WMoRu4Ir2 (Amm2), neutral Mo-on-Ir antisite, 32-atom cell; r2SCAN meta-GGA; electronic density of states near the Fermi level (within about 0.4 eV) 0.722 states/eV per atom
monoclinic BaPdBiSb (P21/m, No. 11), neutral Pd interstitial, 32 atoms/cell; HSE06 hybrid DFT; electronic density of states near the Fermi level (within about 0.4 eV) 0.320 states/eV per atom
hexagonal CoPd (P-6m2, No. 187), Ni atom occupying a Pd lattice site (site 1 of 2), dopant: Ni, 6.25%; MS1; electronic density of states near the Fermi level (within about 0.4 eV) 0.696 states/eV per atom; spin polarization near E_F -47.22 %; total magnetization of the cell 35.42 Bohr magnetons; largest local magnetic moment (spin contribution) 2.161 Bohr magnetons
cubic Y2PdAg (Fm-3m, No. 225), Au atom occupying an Ag lattice site, 1 out of 8; GGA-PBEsol; electronic density of states near the Fermi level (within about 0.4 eV) 0.716 states/eV per atom
rhombohedral SrTa3O6 (R3m, No. 160), neutral Ta-site vacancy, 50 atoms/cell; r²SCAN+SOC; electronic density of states near the Fermi level (within about 0.4 eV) 0.333 states/eV per atom
auricupride (AuCu3), Mg atom occupying a Cu lattice site, dopant: Mg, 16.7%; HISS; electronic density of states near the Fermi level (within about 0.4 eV) 0.241 states/eV per atom
Ba2CdReO6 (Fm-3m), K substituting for Ba, 1 in 8; r2SCAN meta-GGA; electronic density of states near the Fermi level (within about 0.4 eV) 0.363 states/eV per atom; spin polarization near E_F 76.08 %; total magnetization of the cell 3 Bohr magnetons; largest local magnetic moment (spin contribution) 0.410 Bohr magnetons
pyrite-type IrO2, H atom occupying an O lattice site, dopant: H, 3.12%; r2SCAN meta-GGA; electronic density of states near the Fermi level (within about 0.4 eV) 0.583 states/eV per atom
tetragonal CoNiCu (P4mm, No. 99); BEEF-vdW; electronic density of states near the Fermi level (within about 0.4 eV) 1.151 states/eV per atom; spin polarization near E_F -63.31 %; largest local magnetic moment (spin contribution) 1.698 Bohr magnetons
cubic Ni6In2C (Fm-3m, No. 225), neutral In-site vacancy, 36 atoms/cell; r2SCAN meta-GGA; electronic density of states near the Fermi level (within about 0.4 eV) 0.484 states/eV per atom
cubic Mg2LaAg (F-43m, No. 216), Y atom occupying a La lattice site, 1 out of 8; GGA-PBEsol; electronic density of states near the Fermi level (within about 0.4 eV) 0.596 states/eV per atom
hexagonal BaLaTe2 (P63/mmc, No. 194); HSE06 hybrid DFT; electronic density of states near the Fermi level (within about 0.4 eV) 0.397 states/eV per atom
L12 TiCo3 (Pm-3m), Zn substituting for Ti, 1 in 8; r2SCAN meta-GGA (remark: doubtful); electronic density of states near the Fermi level (within about 0.4 eV) 0.748 states/eV per atom; spin polarization near E_F -84.06 %; total magnetization of the cell 24.27 Bohr magnetons; largest local magnetic moment (spin contribution) 1.418 Bohr magnetons
Ca2Ir4ZnP3 (P-4m2), neutral Ca interstitial, 30-atom cell; r2SCAN meta-GGA; electronic density of states near the Fermi level (within about 0.4 eV) 0.332 states/eV per atom
trigonal SnSi5C2Ge4 (P3m1, No. 156), neutral C-site vacancy (4-fold site), 36 atoms/cell; BLYP; electronic density of states near the Fermi level (within about 0.4 eV) 0.242 states/eV per atom
tetragonal Y2Pd4GaSn3 (P-4m2, No. 115); optB88-vdW; electronic density of states near the Fermi level (within about 0.4 eV) 0.516 states/eV per atom